formula & functional & smallest vertical energy difference, up to 5 eV, between the electron band and the next band near the conduction band edge in HSE06 [eV] \\
\hline
chalcopyrite BeGeP$_2$ & HSE & 0.00 \\